Simulation summary

elementary step CH2CH* + * → CH2* + CH* on Ru(10-15) by rev-vdW-DF2 (remark: not checked against measurements) → reaction energy with each species adsorbed separately -0.39 eV